DFT results

Formula	Space group	Case	expt.	Method	Calculated E_gap [eV]
PdAu8	-	thin film exposing the (110) face, thickness ≈ 12 Å, indexed as {100} in the underlying cubic cell, Li substituted for the outermost Au	-	PBEsol	0.00
O3-NaCoO2	R-3m	-	-	HSE06	4.06
CoTi2Si2	P4/mbm, No. 127	-	-	HSEsol	0.00
TiCu4	Pnma	(001) surface, 12.8 Å film	-	PBEsol+DMFT	0.00
NbRh	Pmma	(110) surface, 7.8 Å film	bulk NbRh (L1_0, P4/mmm): band gap = 0 eV (a metal, no gap)	HSEsol	0.00
BaSrMg4Ti4O14	Cm, No. 8	-	-	AM05	1.06
La3Ti2N6	I4/mmm	(101) surface, 7.7 Å film	-	HISS	0.00
Ba2CuO3	Immm, No. 71	(100) slab, t_film = 9.4 Å	-	r²SCAN	0.00
Pb4AsI5	C2/m, No. 12	(100) slab, t_film = 9.6 Å	-	HISS+SOC	0.98
Cs3IrH6	Fm-3m	(110) surface, 12.7 Å film	-	r2SCAN+D3(BJ)+SOC	1.81
MnNiSe2	P-3m1	(10-10) surface, 9.4 Å film	-	r2SCAN+rVV10	0.00
NbPt6Ni2	-	thin film exposing the (100) face, ≈11-Å-thick layer with the outermost Pt substituted by Pd, indices in the ordered crystal's lattice basis	-	HSE06	0.00
Al2SbAs	Cmmm, No. 65	-	-	PBEsol	0.90
La2Zr2BiSb	Fmm2, No. 42	-	-	HSEsol	0.00
HfSTe	P2/m, No. 10	2D sheet, 2 layers thick	-	HSE06+D3(BJ)	0.00
CoNiGe	Pmc21, No. 26	(110) slab, t_film = 10.0 Å	-	HISS	0.00
IrRhZnGa	F-43m, No. 216	(110) slab, t_film = 6.3 Å	-	r²SCAN	0.00
Y5InSe4	I4/m	(110) surface, 12.9 Å film	-	MS-B86bl	0.00
TiWCu	P4/nmm, No. 129	(100) slab, t_film = 7.8 Å	-	HSE06	0.00
Sc4TiSb5	-	(001) film, about 14 Å thick ({100} on the underlying cubic axes), with Y for the outermost Sc	-	LDA	0.00
IrCu	Fddd, No. 70	-	-	HSE06	0.00
orthogersdorffite (NiAsS)	-	-	-	HSE06	0.00
Hf3Ti2C2N3	Imm2, No. 44	-	-	HSE06	0.00
RuPtNi3Al3	Amm2	-	-	LDA	0.00